glassy InGaZnO4, Zn atom (bonded to 5 O; 2.98 Å from the defect) at an O vacancy holding two H (charge +2; as one H on metal and a hydroxyl; the missing O was bonded to 3 In and 1 Ga; nearest metals In at 2.1 Å, In at 2.2 Å, Ga at 2.3 Å, In at 2.4 Å and Ga at 3.4 Å) by r2SCAN meta-GGA (remark: such values missed their lab check; a learned potential made the glass) -> QCC C_Q for Zn-67 -12.1 MHz, asymmetry parameter of the nuclear quadrupole interaction 0.77